DFT results

According to ωB97M-V//r2SCAN+rVV10, the etch step *TiCl + *O + HF(g) + H2O(g) → *TiCl-F + *O-H + H2O(g) (HF splitting its H-F bond over TiCl and O, with H2O as the proton's relay) on rutile TiO$_2$(110) after chlorination to a terminal Cl density of 2.6/nm² and a bridging Cl density of 2.6/nm² (in-plane supercell area: 1.15 nm2) (remark: not checked against measurements; includes the strain of a crowded layer; other bonds change too; sensitive to the slab's thickness) has a reaction energy from the separated reactants to the separated products of -1.27 eV.
According to r2SCAN, an O atom (bonded to 2 In and 1 Ga; 3.52 Å from the defect) at interstitial H (charge +1; as a hydroxyl; nearest metals Zn at 2.2 Å, In at 2.4 Å, In at 2.6 Å, Ga at 2.6 Å and In at 2.9 Å) in amorphous In-Ga-Zn-O (In:Ga:Zn = 3:1:1) (remark: such values missed their lab check; a learned potential made the glass) has a ¹⁷O quadrupolar coupling constant C_Q of 3.45 MHz and a quadrupolar asymmetry of 0.78.
At the r2SCAN+rVV10 level, the etch reaction CuCl(s) + 2 NMe3(g) → CuCl(NMe3)2(g) of bulk solid phase of CuCl (space group F-43m) shows an energy of the overall reaction per atom removed of 0.08 eV.
At the r2SCAN level, interstitial Co in cubic Y$_2$O$_3$ (remark: a lower state may be missing) shows a m$_{loc}$(Co), q = +4, PAW-sphere projection of 1.01 μ_B, a m$_{loc}$(Co), q = +2, PAW-sphere projection of 2.50 μ_B, a m$_{loc}$(Co), q = +1, PAW-sphere projection of 1.90 μ_B and a m$_{loc}$(Co), q = -2, PAW-sphere projection of -0.09 μ_B.
At the LAK on r2SCAN geometries level, a Ga atom (bonded to 4 O; 3.79 Å from the defect) at an O vacancy (charge +2; the missing O was bonded to 1 In, 1 Ga and 1 Zn; nearest metals Zn at 1.9 Å, In at 2.2 Å, Zn at 2.5 Å, Ga at 3.1 Å and Zn at 3.4 Å) in non-crystalline InGaZnO$_4$ formed by cooling at 270 kelvin per picosecond (remark: such values missed their lab check; a learned potential made the glass; includes a lasting rearrangement of the glass) shows a C_Q(⁷¹Ga) of 14.1 MHz.
At the harmonic transition-state theory on RPBE//rev-vdW-DF2 level, the reaction TiBr4* → TiBr3* + Br* on Al-terminated γ-TiAl(110) precovered with 3.7 CH3CH(CH2)CH3 per nm² (periodic surface cell of 1.37 square nanometres) (remark: the surface itself rearranges; may include the slab's own magnetism; the program warned about an electronic state; an adsorbed state may be short-lived; the layer rearranges into a higher form than its reference, and a lower one may exist; may include a further rebuilding of the surface; getting through the layer probably has a higher barrier; no saddle, as the path falls straight to the products; may be too fast, as any rise to the separated fragments isn't counted; the reactant is unbound in this method, so this means little) shows a log10(k$_1$/s⁻¹), forward step, T = 200 °C of -10.0, a log10(k$_1$/s⁻¹), forward step, T = 300 °C of -6.3 and a log10(k$_1$/s⁻¹), forward step, T = 400 °C of -3.7.
According to ωB97X-D3(BJ), gaseous W(CO)4(NMe3)⁻ (doublet, anion of: tetracarbonyl(trimethylamine)tungsten) has a Hirshfeld charge of the tungsten atom of -0.01 e, a lowest net charge of one carbonyl ligand from Hirshfeld population analysis of -0.30 e, a max. signed Hirshfeld charge on one CO ligand of -0.26 e, a Hirshfeld charge on the NMe3 ligand of 0.13 e, a Hirshfeld spin population on the W atom of 0.37 and a lowest Hirshfeld spin population among the carbonyl ligands of -0.06.
At the HSE06-D3(BJ)//r2SCAN+rVV10 level, the reaction O-H* + SiH(NMe2)3 → O-SiH(NMe2)2* + HNMe2 (first ligand exchange) on hydroxylated wurtzite ZnO(0001) surface with a bridging OH density of 5.6 nm⁻² (1.08 nm² simulation cell) (remark: r2SCAN+rVV10 missed its lab check on barriers; a higher saddle may lie on the way; a more strongly bound state lies off this path; the polar slab has an unscreened field) shows an activation energy with respect to the adsorbed reactant of 0.76 eV.
According to harmonic transition-state theory on optB88-vdW//rev-vdW-DF2, the reaction AlI* → Al* + I* on Al/Cu-terminated η2-CuAl(001) (axes b < c < a) (remark: the same calculation in rev-vdW-DF2 missed its lab check on barriers) has a log10(k$_1$/s⁻¹), forward step, T = 200 °C of 10.7, a log10(k$_1$/s⁻¹), forward step, T = 300 °C of 11.0, a log10(k$_1$/s⁻¹), forward step, T = 400 °C of 11.2, a log10 of the reverse rate constant in s⁻¹ at 300 °C, per site at unit coverages of 9.5 and a base-10 logarithm of the reactive sticking coefficient at 300 °C of 0.0.
At the r2SCAN-D4//ωB97X-D3(BJ) level, the reactant complex of the gas-phase ligand exchange Ru(Me-amd)2(CO)2 + AlCl3 → Ru(Me-amd)Cl(CO)2 + Al(Me-amd)Cl2 (singlet; Me-amd: N,N'-dimethylacetamidinate) (remark: not checked against measurements) shows an enthalpy relative to the separated reactants at 298 K of -164.1 kJ mol⁻¹.
At the HSE06 ΔSCF level, an In atom (bonded to 4 O at 2.11 to 2.19 Å and 1 S at 2.57 Å; bonded to the added S; 0.8 Å into the amorphous Al2O3 from the interface) at an O vacancy with added S (charge +2; 1.6 Å into the amorphous InGaZnO4 from the interface) in a stack of a-Al$_2$O$_3$/a-InGaZnO$_4$ stack (remark: atoms' shifts narrowly missed their lab check; one small model of the interface; the band offset between the layers probably has the wrong sign) shows a ΔBE(In 3d) vs. the interior mean of defect-free amorphous InGaZnO$_4$ of 0.69 eV.
According to r2SCAN on r2SCAN+rVV10 geometries, a surface O atom (bonded to 3 Zr, and to S of the adsorbate; 0.2 Å below the adsorbate-free surface's top heavy atom) beside reacted SF4 (split into F3S (on O and Zr) and F (on Zr)) on clean monoclinic ZrO$_2$($\bar{1}$11) surface (coverage 0.75 × 10¹⁴ cm⁻²) (remark: other products may be lower) has a ground-state Bader charge of O of -1.36 e and an atoms-in-molecules (AIM) charge on O with the core vacancy present and its charge counted of -0.81 e.